First-principles data

Ta2NbW2Mo4 (C2/m, #12), (100) facet, 19.3 Å thick layer by DFT (r2SCAN) => work function 4.25 eV
YTi2Co3 (P4/mmm, #123), (110) facet, 6.3 Å thick layer by vdW-DF-C09 => work function 3.31 eV
Fe3Pt2Pd, (101)-oriented film, film thickness ca. 10 Å, Miller indices {301} in the underlying tetragonal lattice, Ag substitution at the outermost Pt positions by DFT (PBEsol) => work function 4.47 eV
Ag9Cu (P4/m), (110) surface, 18.0 Å film by DFT (PBEsol) => work function 4.19 eV
SrMgZnGe2 (I-4m2), (100) surface, 10.9 Å film by SG4 => work function 3.46 eV
MgPt3 (Pm-3m, #221), (111) facet, 11.3 Å thick layer by DFT (PBEsol) => work function 4.94 eV
CoAgCu (C2/m, #12), (001) facet, 13.5 Å thick layer by HSEsol => work function 4.12 eV
Ni4CuAl5 (P4/mmm, #123), (110) facet, 8.2 Å thick layer by HSE12 => work function 4.80 eV
CoPt4Ni (P4/mmm, #123), (101) facet, 10.5 Å thick layer by r2SCAN+rVV10 => work function 4.98 eV
MoVS4, Cl_S (next to 2 Mo and 1 V) in a sheet, sublattice concentration 1/24 by DFT (r2SCAN) (remark: doubtful) => work function 5.96 eV
TiNb3Ga2, (010)-oriented film, ~13 Å thick, indexed on the ordered crystal's axes by BEEF-vdW => work function 4.44 eV
Au4Zn (R-3m, #166), (0001) facet, 11.4 Å thick layer by r2SCAN+D4 (remark: doubtful) => work function 5.14 eV
Au5Ag (P-62m, #189), (10-10) facet, 12.9 Å thick layer by hybrid DFT (HSE06) => work function 4.84 eV
RhIn2 (Fm-3m, #225), (111) facet, 10.9 Å thick layer by DFT (PBEsol) => work function 4.13 eV
C40 TaSi2 (P6422), (11-20) surface, 5.6 Å film by hybrid DFT (HSE06) => work function 4.14 eV [experimental value: TaSi2 (P6222): work function = 4.71 eV (298 K)]
Al2B3P4As (R3m), (11-20) surface, 5.2 Å film by DFT-LDA => work function 5.22 eV